N-site C in N1 O1 Y2 (R-3m) (1 in 7) was studied in DFT (PBEsol), where its substitutional energy equals 2.5 eV.

Within DFT-LDA, a (1 1 0) slab of S4 Sc5 Si1 (I4/m) (11.6 Å film) (remark: doubtful: it includes the strain energy of another functional's geometry) is found to have a surface energy γ of 1.1 J m⁻².

A neutral F vacancy (next to 2 Ni) in a sheet of Bi2 F8 Ni1 (33-atom cell) was studied in LDA+U, where its total magnetization of the cell equals 5 Bohr magnetons and its maximum local spin moment equals 1.734 Bohr magnetons.

Neutral interstitial Ba in Al1 Au4 Ba2 Ge3 (P-4m2) (30-atom cell, from the pure elements) was studied in r2SCAN meta-GGA, where its ΔEf equals 2.7 eV.

A 2D sheet of Mo3 Se10 W2 (Cm) (2 layers) was studied in HSE06+D3(BJ), where its theoretical energy band gap equals 1.7 eV. When bulk Mo0.6W0.4Se2 (alloy, P63/mmc) is measured, the smallest direct gap is 1.55 eV (single crystal, 300 K, A exciton transition energy, exciton binding not added, piezoreflectance).

Within HSE06 hybrid DFT, Ag4 Al3 Ga1 S8 (C2) is found to have a theoretical energy band gap of 2.9 eV.

Bi1 In10 Sn4 (I4/m) was studied in BEEF-vdW (remark: doubtful), where its density of states within about 0.4 eV of the Fermi energy equals 0.457 states/eV per atom.

Within MS-PBEl, Nb substituting for Hf (site 1 of 5) in Hf12In3Ga (P4/mmm) (1 in 24) is found to have a density of states within about 0.4 eV of the Fermi energy of 0.818 states/eV per atom.

Bi12 Cl2 S19 Sn3 (Cm) (close pair) was studied in HSE06 hybrid DFT, where its theoretical widest band gap in the vicinity of the Fermi level equals 0.768 eV and its theoretical highest occupied to lowest unoccupied eigenvalue gap equals 0.000 eV.

Pt-site Pd in Al6 Pt1 Sr1 (P4/mmm) (1 in 4) was studied in DFT (PBEsol), where its substitutional energy equals 0.7 eV.

The (110) surface of TaNbWMo (P4mm) (9.0 Å film) was studied in vdW-DF-C09, where its theoretical energy band gap equals 0.0 eV.

Within r²SCAN+SOC, B5 Ir3 Mo2 (Imm2) is found to have a density of states within about 0.4 eV of the Fermi energy of 0.343 states/eV per atom.